First-principles data

We ran a fit to the RPA's screening (on r2SCAN's bands) on Sr2Nb2O7 (Cmc21) and found that its inverse screening radius is 1.38 Å⁻¹.

When Sc17GaMo3O36 (P1) is calculated with r2SCANh, the average volume per atom is 11.2 A^3/atom.

When Zr3S (P42/n) is calculated with r2SCAN meta-GGA, the net spin moment is 0.00 μB/atom.

We ran r2SCAN+rVV10 on the (110) surface of PtIn2 (Fm-3m) and found that its surface energy per unit area is 1.19 J/m2.

We ran HSE06 hybrid DFT on Sr2Mg2P3 (C2/m) and found that its theoretical minimum direct energy gap is 1.21 eV and its theoretical band-gap energy (incl. SOC) is 1.10 eV.

When La8Sc7AlO24 (P-1) is calculated with HSE06 hybrid DFT, the net spin moment is 0.00 μB/atom.

When a (010)-oriented surface of KCu2TaSe4 (Ama2) is calculated with r2SCAN meta-GGA, the surface energy per unit area is 0.13 J/m2.

We ran r2SCAN meta-GGA on GaAl7Ta16O48 (Fmmm) and found that its ρ_calc is 8.40 g/cm^3, its formation energy ΔEcp relative to the most competing phases is 62 meV atom⁻¹ and its crystal binding energy relative to isolated atoms is 7.07 eV per atom.